DFT results

We ran r2SCAN+rVV10 with HSE06 band edges on Pbca HfO2(010) on F-43m BN(100) and found that its VBM of HfO₂ relative to BN is -1.85 eV and its CBM of HfO₂ relative to BN is -1.63 eV.

When cubic GaSb (110) covered by cubic Gd₃Ga₅O₁₂ (110) is calculated with r2SCAN+rVV10 with HSE06 band edges (remark: 4f levels left out), the VBM of Gd₃Ga₅O₁₂ relative to GaSb is -3.10 eV and the CBM of Gd₃Ga₅O₁₂ relative to GaSb is 1.48 eV.